Simulation summary

Calculations on SiH3 bound to hydroxylated monoclinic ZrO2(-111), areal density of bridging OH 4.5/nm² (coverage 0.75 per nm², intact) with r2SCAN+rVV10 (remark: a bond of the surface opens) yield a length of the shortest adsorbate-to-surface H-Zr bond of 2.07 Å, a length of the shortest adsorbate-to-surface Si-O bond of 1.79 Å and a largest change in d(Si–H) from the free to the adsorbed molecule of 0.144 Å.